First-principles data

| crystal | symmetry | functional | result |
|---|---|---|---|
| Au5Zn4Sn | P4/mmm | DFT (r2SCAN) | resistivity times mean free path along worst axis 13.0 ×10⁻¹⁶ Ω m² |
| Ca2Pd6InB | C2/m | DFT (r2SCAN) | resistivity times mean free path along worst axis 23.5 ×10⁻¹⁶ Ω m² |
| TiIr4Zn2Sn | P4/mmm | DFT (r2SCAN) | resistivity times mean free path along worst axis 32.6 ×10⁻¹⁶ Ω m² |
| Y5RhIn2 | Pbam | DFT (r2SCAN) | resistivity times mean free path along worst axis 39.7 ×10⁻¹⁶ Ω m² |
| YB2C | P42/mbc | DFT (r2SCAN) | resistivity times mean free path along worst axis 64.6 ×10⁻¹⁶ Ω m² |
| Mn6CoNi | P4/mmm | DFT (r2SCAN) | resistivity times mean free path along worst axis 26.7 ×10⁻¹⁶ Ω m²; spin polarisation of current -29 % |
| Ca4Cu2Au5 | P2/m | DFT (r2SCAN) | resistivity times mean free path along worst axis 21.3 ×10⁻¹⁶ Ω m² |
| V2NiB2 | P4/mbm | DFT (r2SCAN) | resistivity times mean free path along worst axis 14.4 ×10⁻¹⁶ Ω m² |
| Y2MoMnSi2C | Cm | DFT (r2SCAN) | resistivity times mean free path along worst axis 74.1 ×10⁻¹⁶ Ω m² |
| Mn2Pt5Cu | I4/mmm | DFT (r2SCAN) | resistivity times mean free path along worst axis 14.3 ×10⁻¹⁶ Ω m²; spin polarisation of current 32 % |
| Y2Rh3CuGe4 | P-4m2 | DFT (r2SCAN) | resistivity times mean free path along worst axis 24.3 ×10⁻¹⁶ Ω m² |
| Co5In | Cmmm | DFT (r2SCAN) | resistivity times mean free path along worst axis 12.3 ×10⁻¹⁶ Ω m²; spin polarisation of current 77 % |
| Fe2AlB2 | P4/mbm | DFT (r2SCAN) | resistivity times mean free path along worst axis 42.4 ×10⁻¹⁶ Ω m²; spin polarisation of current 89 % |
| CuAl6Si2 | P-62m | DFT (r2SCAN) | resistivity times mean free path along worst axis 12.4 ×10⁻¹⁶ Ω m² |
| Ac2Pt3GaSi4 | P-4m2 | DFT (r2SCAN) | resistivity times mean free path along worst axis 64.9 ×10⁻¹⁶ Ω m² |
| Zr3Ga2 | P4/mbm | DFT (r2SCAN) | resistivity times mean free path along worst axis 31.6 ×10⁻¹⁶ Ω m² |
| Ga4Bi | Imma | DFT (r2SCAN) | resistivity times mean free path along worst axis 16.3 ×10⁻¹⁶ Ω m² |
| 5H-CaAlSi | - | DFT (r2SCAN) | resistivity times mean free path along worst axis 52.0 ×10⁻¹⁶ Ω m² |
| Ta6CrRu3 | P21/m | DFT (r2SCAN) | resistivity times mean free path along worst axis 25.2 ×10⁻¹⁶ Ω m² |
| La6NiIr2Pt | R3 | DFT (r2SCAN) | resistivity times mean free path along worst axis 31.5 ×10⁻¹⁶ Ω m² |
| Ta3InB2 | P63/mmc | DFT (r2SCAN) | resistivity times mean free path along worst axis 26.4 ×10⁻¹⁶ Ω m² |
| YPdAl2 | Cmcm | DFT (r2SCAN) | resistivity times mean free path along worst axis 27.4 ×10⁻¹⁶ Ω m² |
| CoNiPt | P21/m | DFT (r2SCAN) | resistivity times mean free path along worst axis 12.5 ×10⁻¹⁶ Ω m²; spin polarisation of current 52 % |
| MnCo2 | Cmcm | DFT (r2SCAN) | resistivity times mean free path along worst axis 12.4 ×10⁻¹⁶ Ω m²; spin polarisation of current 70 % |